Computed values

| formula | symmetry | system | method | remark | result |
|---|---|---|---|---|---|
| zinc-blende gallium arsenide | F-43m | W at the Ga position (WGa), total magnetic moment 2 μB for q = +1 and 1 μB for q = 0 | HISS | the spin is unsure; this method missed its lab check | transition level above valence band (+1/0) 1.07 eV; transition level below conduction band (+1/0) 0.64 eV |
| aqueous conversion of [Sn(C2O4)2(H2O)2] (octahedral, singlet, ligand bound by 4 carboxyl O) to [Sn(C2HO4)(C2O4)(OH)(H2O)2] (octahedral, singlet, ligand bound by 3 carboxyl O, protonated at carboxyl O) | - | balanced by liquid water; ligand, in any protonation state: oxalate | ωB97M-V/SMD//B3LYP-D4 with no outer waters | not checked against measurements | standard Gibbs energy change at 25 °C 6.8 kJ/mol |